First-principles data

According to PET-OMAD-S (machine-learned potential), Sr2Ba2SeTe3 in Cmmm has a bulk modulus of 35 GPa.
According to PET-MAD-S 1.6 (machine-learned potential), SnTiS4 in Imma has a bulk modulus of 46 GPa.